DFT results

| Formula | System | Theory | Remark | Minimum Mo-O distance between adsorbate Mo and surface O [Å] | Minimum O-Zr distance between adsorbate O and surface Zr [Å] | Smallest H-acceptor separation among surface-donated O-H···Cl hydrogen bonds [Å] | Largest adsorption-induced change in Mo-Cl bond length [Å] | Largest adsorption-induced change in Mo-O bond length [Å] |
|---|---|---|---|---|---|---|---|---|
| hydroxylated monoclinic ZrO₂(1̄11) with 2.3 terminal OH, 2.3 bridging OH and 2.3 H₂O per nm², with MoO₂Cl₂ adsorbed | non-dissociative adsorption, θ = 0.75 nm⁻² | r2SCAN+rVV10 | a bond of the surface opens | 2.00 | 2.23 | 2.04 | 0.324 | 0.089 |